Computed values

[the study of adsorption in BEEF-vdW (on RPBE's structures)] (100) Fe11Si5 surface [Pm-3m, cubic]: σ_BEEF-vdW(ΔE_ads(S)) = 0.18 eV
[the study of adsorption in BEEF-vdW (on RPBE's structures)] (001) SrNi2Ge2 surface [I4/mmm, tetragonal], slab: large: σ_BEEF-vdW(ΔE_ads(S)) = 0.22 eV
[the study of adsorption in BEEF-vdW (on RPBE's structures)] (001) TiAsTe surface [Immm, orthorhombic], slab: large: σ_BEEF-vdW(ΔE_ads(S)) = 0.22 eV
[the study of adsorption in BEEF-vdW (on RPBE's structures)] (11-22) Ti4VSi3 surface [P-31m, trigonal], slab: large: σ_BEEF-vdW(ΔE_ads(S)) = 0.30 eV
[the study of adsorption in BEEF-vdW (on RPBE's structures)] (111) tricopper arsenide surface [Pm-3m, cubic]: σ_BEEF-vdW(ΔE_ads(S)) = 0.16 eV
[the study of adsorption in BEEF-vdW (on RPBE's structures)] (001) ThGeTe surface [I4/mmm, tetragonal]: σ_BEEF-vdW(ΔE_ads(S)) = 0.13 eV